CoGa4Al (I4/mcm), neutral Co vacancy (V_Co), 24-atom cell, from the pure elements by r2SCAN meta-GGA => ΔEf 1.75 eV
In3AlP2Sb2 (Pm), Cd substituting for In (site 3 of 3), 1 in 12 by DFT-LDA (remark: doubtful: it includes the strain energy of another functional's geometry) => substitution energy 0.40 eV
RhSi2 (Cmce) by HSE06 hybrid DFT (remark: doubtful) => density of states within about 0.4 eV of the Fermi energy 0.265 states/eV per atom
UNCl (P4/nmm), Ta substituting for U, 1 in 8 by PBEsol+SOC (remark: doubtful) => density of states within about 0.4 eV of the Fermi energy 1.461 states/eV per atom, total spin moment ms of the cell 11.2 Bohr magnetons, maximum spin magnetic moment on a single atom 1.561 Bohr magnetons, largest absolute orbital contribution to an atom's magnetic moment 1.782 Bohr magnetons
KTlPb2Br6 (R3), Bi substituting for Pb (site 1 of 2), 1 in 6 by r2SCAN meta-GGA => cell parameter a 8.018 angstrom, cell length c 20.89 angstrom, ⟨dNN⟩ (dopant site, 6-fold coordination) 3.004 angstrom, relative change in volume per atom 0.472 %
Pd6SnTe2(100) slab (I4mm), 6.0 Å film by HSE06 hybrid DFT => density of states within about 0.2 eV of the Fermi energy 0.322 states/eV per atom
CrZrTaC3 (Imm2) by r2SCAN meta-GGA => formation energy from the elements -0.55 eV per atom
Rb2YScS4(11-20) slab (P-3m1), 3.9 Å film by HSE06 hybrid DFT => calculated VBM–CBM gap 3.87 eV
K4InBr5 (I4/m) by MS-B86bl => hole eff. mass (directional harmonic avg.) 0.822 m_0
In3Al2AsSb4 (C2) by PET-OMAD-S+D3(BJ) (machine-learned potential) => formation energy from the elements -0.04 eV per atom
Hf2PdSi2 (C2/m) by r2SCAN meta-GGA => density of states within about 0.2 eV of the Fermi energy 0.374 states/eV per atom
In2Ga2SSe3 (Pm) by DD-r2SCANH => calculated VBM–CBM gap 1.75 eV